DFT results

Substitutional Al on the Si site at the Si-core 30° Shockley partial in silicon carbide [F-43m] (Burgers vector 1/6⟨112⟩, line along ⟨110⟩, glide plane (111), core structure: glide set, with its core atoms paired along the line, one defect per 12.3 Å of line) was studied in HSE06 on r2SCAN geometries (remark: not checked against measurements), where its thermodynamically stable defect charge state at the core, midgap Fermi level equals 1 e, its lowest-formation-energy charge state in the bulk crystal, EF at midgap equals -1 e and its charge transition level ε(+1/-1) at the dislocation core, relative to the bulk VBM equals 1.39 eV.
O_i at the Ga core of the Lomer edge dislocation in gallium(III) arsenide [F-43m] (Burgers vector 1/2⟨110⟩, line along ⟨110⟩, glide plane (001), core structure: 5/7 ring, one defect per 16.0 Å of line) was studied in HSE06 on r2SCAN geometries (remark: not checked against measurements; the crystal between the cell's cores is strongly sheared), where its thermodynamically stable defect charge state at the core, EF at 47% of the band gap above the VBM equals 0.00 e, its most stable charge state in the bulk with the Fermi level 47% of the way up the gap equals 0.00 e and its Fermi level above the bulk VBM at which the defect in the bulk changes between charge states 0 and -2 equals 1.26 eV.
In interstitial in a-In2O3 (Fermi level at mid-gap) was studied in DD-PBE0 on r2SCAN geometries (remark: not checked against measurements; a learned potential made the glass), where its minimum-energy charge state q equals 3 e.
an extra Sn atom in H-free amorphous silicon oxycarbide with 9% C (Fermi level at mid-gap) was studied in HSE06 on r2SCAN geometries (remark: not checked against measurements; the glass is a bond-switching model; no lower charge was tried), where its minimum-energy charge state q equals 0.00 e.
Within r2SCAN+rVV10 on r2SCAN geometries, Ag interstitial in a-HfSiO4 (Fermi level at mid-gap) (remark: not checked against measurements; a learned potential made the glass) is found to have a minimum-energy charge state q of 1 e.
Within r2SCAN+rVV10 on r2SCAN geometries, an extra Ir atom in hydrogenated amorphous silicon, with 10% H (Fermi level at mid-gap) (remark: not checked against measurements; a learned potential made the glass; no lower charge was tried; an electronic state is unsure) is found to have a minimum-energy charge state q of 0.00 e.
an extra Cs atom in amorphous La2O3 (Fermi level at mid-gap) was studied in PBEsol on r2SCAN geometries (remark: not checked against measurements; a learned potential made the glass; this method may prefer other sites), where its minimum-energy charge state q equals 1 e.
Within r2SCAN meta-GGA, Ni interstitial in a-Y2Si2O7 (Fermi level at mid-gap) (remark: not checked against measurements; a learned potential made the glass) is found to have a minimum-energy charge state q of 1 e.
Cd on Al's site at the Sb core of the 90° Shockley partial in AlSb [F-43m] (Burgers vector 1/6⟨112⟩, line along ⟨110⟩, glide plane (111), core structure: glide set, with the double-period reconstruction, one defect per 17.5 Å of line) was studied in HSE06 on r2SCAN geometries (remark: not checked against measurements), where its thermodynamically stable defect charge state at the core, midgap Fermi level equals -1 e and its lowest-formation-energy charge state in the bulk crystal, EF at midgap equals -1 e.
O_N at the perfect basal screw dislocation in gallium(III) nitride [P63mc] (Burgers vector 1/3⟨11-20⟩, line along ⟨11-20⟩, core structure: shuffle set, in the middle of a six-membered ring, one defect per 12.7 Å of line) was studied in HSE06 on r2SCAN geometries (remark: not checked against measurements), where its thermodynamically stable defect charge state at the core, midgap Fermi level equals 1 e and its lowest-formation-energy charge state in the bulk crystal, EF at midgap equals 1 e.
an extra Ag atom in amorphous Zn2SiO4 (Fermi level at mid-gap) was studied in DD-PBE0 on r2SCAN geometries (remark: not checked against measurements; a learned potential made the glass), where its minimum-energy charge state q equals 1 e.
In on Ga's site at the Ga core of the 90° Shockley partial in GaP [F-43m] (Burgers vector 1/6⟨112⟩, line along ⟨110⟩, glide plane (111), core structure: glide set, with the double-period reconstruction, one defect per 15.4 Å of line) was studied in HSE06 on r2SCAN geometries (remark: not checked against measurements), where its thermodynamically stable defect charge state at the core, midgap Fermi level equals 0.00 e and its lowest-formation-energy charge state in the bulk crystal, EF at midgap equals 0.00 e.
Within DD-PBE0 on r2SCAN geometries, interstitial Sb in amorphous SiBCN containing 8% H (Fermi level at mid-gap) (remark: not checked against measurements; the glass is a bond-switching model; the guest binds to a flaw of the glass in some cells; an electronic state is unsure) is found to have a minimum-energy charge state q of 0.00 e.
an extra Mn atom in organosilicate glass (SiCOH) with CH2 as a quarter of its bridges (Fermi level at mid-gap) was studied in HSE06 on r2SCAN geometries (remark: not checked against measurements; the glass is a bond-switching model; no lower charge was tried), where its minimum-energy charge state q equals 0.00 e.
a single Mn impurity atom in fluorosilicate glass (FSG) (SiOF) with 7% F (Fermi level at mid-gap) was studied in r2SCAN+rVV10 on r2SCAN geometries (remark: not checked against measurements; the glass is a bond-switching model; no lower charge was tried), where its minimum-energy charge state q equals 1 e.
Within HSE06 on r2SCAN geometries, sodium interstitial at the Lomer edge dislocation in carbon [Fd-3m] (Burgers vector 1/2⟨110⟩, line along ⟨110⟩, glide plane (001), core structure: 5/7 ring, one defect per 10.1 Å of line) (remark: not checked against measurements; the crystal between the cell's cores is strongly sheared) is found to have a thermodynamically stable defect charge state at the core, midgap Fermi level of 0.00 e, a lowest-formation-energy charge state in the bulk crystal, EF at midgap of 1 e, a charge transition level ε(+1/0) at the dislocation core, relative to the bulk VBM of 1.99 eV, a charge transition level ε(0/-1) at the dislocation core, relative to the bulk VBM of 3.04 eV, a Fermi level above the bulk VBM at which the defect in the bulk changes between charge states +1 and 0 of 3.85 eV and a Fermi level above the bulk VBM at which the defect in the bulk changes between charge states 0 and -1 of 4.44 eV.